First-principles data

WTi2SSe5, two-dimensional structure / DFT (r2SCAN) / formation energy: -0.96 eV/atom
MoTa2 in Fmmm / SCAN (remark: doubtful: it includes the strain energy of another functional's geometry) / formation energy: -0.07 eV/atom
Al7P3Sb2As2 in P1 / PET-OMat-S (machine-learned potential) / formation energy: -0.42 eV/atom
alpha-gallia / DFT (LDA) / formation energy: -2.13 eV/atom [measured: Ga2O3 (monoclinic, C2/m): formation enthalpy = -1089.1 kJ/mol (298 K)]
SnIn2GeO6 in R3 / DFT (LDA) (remark: doubtful: it includes the strain energy of another functional's geometry) / formation energy: -1.74 eV/atom
C11b tungsten silicide / DFT-PBEsol / formation energy: -0.44 eV/atom [measured: formation enthalpy = -92.9 kJ/mol (tetragonal)]
YAlGaN3 in Cc / DFT-PBE (remark: doubtful: it includes the strain energy of another functional's geometry) / formation energy: -1.04 eV/atom
Al9MoNbTaTi4 in Pmmm / DFT-PBE (remark: doubtful: it includes the strain energy of another functional's geometry) / formation energy: -0.32 eV/atom
In5PAs4 in Cm / DFT-PBEsol / formation energy: -0.19 eV/atom
ScGaO3 in R32 / DFT (r2SCAN) / formation energy: -2.91 eV/atom
GaAl4As3Sb2 in R3m / MACE-MPA-0 (machine-learned potential) / formation energy: -0.30 eV/atom
NbWN2I2 in Cm / PBE+D3(BJ) / formation energy: -0.12 eV/atom
Al3P2As in Cm / PBEsol+D3(BJ) (remark: doubtful: it includes the strain energy of another functional's geometry) / formation energy: -0.44 eV/atom
ZrSnO4 in I41/amd / DFT-PBEsol / formation energy: -2.42 eV/atom
GaAl3B2AsP5 in Cm / r²SCAN+rVV10 (remark: doubtful: it includes the strain energy of another functional's geometry) / formation energy: -0.39 eV/atom
Rb2N2O3SeS2 in Pm / AM05 / formation energy: -0.58 eV/atom
Ti3ZrHf2H6 in Pm / vdW-DF-cx / formation energy: -0.44 eV/atom
MoTiS2Te2 in P-6m2 / rev-vdW-DF2 / formation energy: -0.70 eV/atom
chalcopyrite magnesium silicon nitride / DFT-PBE / formation energy: -1.16 eV/atom
CoNiCu in I4mm / DFT-PBE / formation energy: 0.06 eV/atom
W3NbSe3STe4 in Pm / optB88-vdW / formation energy: -0.40 eV/atom
Nb2AsP in Pc / DFT-PBE (remark: doubtful: it includes the strain energy of another functional's geometry) / formation energy: -0.84 eV/atom
WHf2TiO8 in C222 / DFT (r2SCAN) (remark: doubtful: it includes the strain energy of another functional's geometry) / formation energy: -3.19 eV/atom
In4Te2SeS in Pm / MACE-MPA-0+D3(BJ) (machine-learned potential) / formation energy: -0.39 eV/atom
calcium diantimonide in P21/m / DFT-PBE / formation energy: -0.62 eV/atom
Li4H8O4Br3Cl in Pm / DFT (r2SCAN) (remark: doubtful: it includes the strain energy of another functional's geometry) / formation energy: -1.42 eV/atom
ScIn2Al3N6 in Cm / PW91 (remark: doubtful: it includes the strain energy of another functional's geometry) / formation energy: -1.07 eV/atom
CsCrAs2Te7 in C2 / DFT (LDA) (remark: doubtful: it includes the strain energy of another functional's geometry) / formation energy: 0.01 eV/atom
Mg2SnGe5O8 in Pm / DFT-PBEsol / formation energy: -1.53 eV/atom
TiNbSi4 in F222 / DFT-PBEsol / formation energy: -0.67 eV/atom
CuAuSb in Pmm2 / WC (remark: doubtful: it includes the strain energy of another functional's geometry) / formation energy: 0.10 eV/atom
Hg3PbCd2S3Se3 in P31m / DFT-PBEsol (remark: doubtful: it includes the strain energy of another functional's geometry) / formation energy: -0.33 eV/atom